r2SCAN gives ZrV₃B₄ (Pmm2) (fixed ZrTa₃B₄ cell) a total EPC strength λ of 0.407 and a conduction-electron mean free path at room temperature of 3.973 nm.